Calculated properties

We ran r2SCAN+rVV10 on the (001) facet of TaLuO₄ [C2/m, #12] (13.4 Å thin film) and found that its ionization energy is 7.72 eV. When a nanosheet of MgB₂F₈ [C2/m, #12] (1L nanosheet) is calculated with rVV10, the ionization energy is 10.73 eV. We ran LDA on a nanosheet of CrSeBr [P3m1, #156] (2-layer-thick film) (remark: doubtful) and found that its ionization energy is 5.01 eV. We ran r2SCAN+SOC on the (112̄0) facet of InBaLiCl₆ [P312, #149] (9.9 Å thin film) and found that its ionization energy is 7.62 eV. When a nanosheet of CdPbBr₂I₂ [C2/m, #12] (2-layer-thick film) is calculated with r2SCAN+D3(BJ), the ionization energy is 6.70 eV. When the (100) facet of ordered AlP₀.₄As₀.₂Sb₀.₄ [Imm2, #44] (8.2 Å thin film) is calculated with HISS+SOC, the ionization energy is 5.96 eV. When the (010) surface of FrSeO2F [P21/m] (9.9 Å film) is calculated with HSE06, the ionization energy is 7.29 eV. When the (11-20) surface of Rb4SeTe [R-3m] (8.7 Å film) is calculated with TM, the ionization energy is 3.49 eV. When a thin (010)-oriented layer of KCNS (film thickness ~13 Å) is calculated with optB88-vdW, the ionization energy is 6.13 eV. When a sheet of ZrTi2Sn2S10 [C2/m] (1 layer) is calculated with SOGGA, the ionization energy is 6.33 eV. We ran rMS-RPBEl on the (001) facet of WRh₂O₆ [P4₂/mnm, #136] (13.5 Å thin film) and found that its ionization energy is 3.91 eV. We ran r2SCAN on the (112̄0) facet of TlPbRbBr₆ [P312, #149] (7.5 Å thin film) and found that its ionization energy is 7.01 eV.